DFT results

CaSr<sub>2</sub>Br<sub>6</sub> in No. 136 was studied in r2SCAN+rVV10 shifted to the HSE06 gap, where its refractive index at long wavelengths equals 1.71, its electronic permittivity equals 2.94, its refractive index at 589 nm equals 1.74, its birefringence at long wavelengths equals 0.025, its birefringence at 589 nm equals 0.026 and its Abbe number equals 35.
Rb<sub>2</sub>PoCl<sub>6</sub> in No. 225 was studied in r2SCAN shifted to the HSE06 gap with spin–orbit coupling, where its refractive index at long wavelengths equals 1.97, its electronic permittivity equals 3.89, its refractive index at 589 nm equals 2.09, its Abbe number equals 8.7, its onset of direct absorption at 1 per μm equals 3.32 eV and its calculated onset above band gap equals 0.40 eV.
Within r2SCAN+rVV10 shifted to the HSE06 gap, C<sub>2</sub>H<sub>4</sub>CdN<sub>8</sub>O<sub>2</sub> in No. 2 is found to have a refractive index at long wavelengths of 1.77, an electronic permittivity of 3.14, a refractive index at 589 nm of 1.80, a birefringence at long wavelengths of 0.384, a birefringence at 589 nm of 0.417 and a Abbe number of 34.
Within r2SCAN+U shifted to the HSE06 gap, Li2CoBr4 in P2/m is found to have a refractive index at long wavelengths of 1.87, an electronic permittivity of 3.51, a refractive index at 589 nm of 1.91, a birefringence at long wavelengths of 0.028, a birefringence at 589 nm of 0.031 and a Abbe number of 30.
Within r2SCAN+rVV10 shifted to the HSE06 gap, TaK<sub>2</sub>CsTe<sub>4</sub> in No. 121 is found to have a refractive index at long wavelengths of 2.35, an electronic permittivity of 5.51, a refractive index at 589 nm of 2.84, a birefringence at long wavelengths of 0.019, a birefringence at 589 nm of 0.016 and an onset of direct absorption at 1 per μm of 1.93 eV.
VTiMg<sub>30</sub>O<sub>32</sub> in No. 123 was studied in r2SCAN+U shifted to the HSE06 gap, where its refractive index at long wavelengths equals 1.75, its electronic permittivity equals 3.05, its refractive index at 589 nm equals 1.77, its birefringence at long wavelengths equals 0.016, its birefringence at 589 nm equals 0.023 and its onset of direct absorption at 1 per μm equals 3.73 eV.
Within r2SCAN shifted to the HSE06 gap, RbBe<sub>4</sub>B<sub>3</sub>O<sub>9</sub> in No. 62 is found to have a refractive index at long wavelengths of 1.56, an electronic permittivity of 2.45, a refractive index at 589 nm of 1.57, a birefringence at long wavelengths of 0.040, a birefringence at 589 nm of 0.042 and a Abbe number of 86.
AlRb<sub>6</sub>Sb<sub>3</sub> in No. 11 was studied in r2SCAN+rVV10 shifted to the HSE06 gap, where its refractive index at long wavelengths equals 2.60, its electronic permittivity equals 6.76, its refractive index at 589 nm equals 2.79, its birefringence at long wavelengths equals 0.408, its birefringence at 589 nm equals 0.440 and its onset of direct absorption at 1 per μm equals 1.36 eV.